Calculated properties

According to rev-vdW-DF2//r2SCAN+rVV10, Co(acac)2 adsorbed on α-cristobalite SiO2(101) with 4.9 single silanols per nm² (non-dissociative adsorption, θ = 0.61 nm⁻²) (remark: the same calculation in r2SCAN+rVV10 missed its lab check) has an electronic adsorption energy ΔE_ads, exothermic negative of -1.19 eV.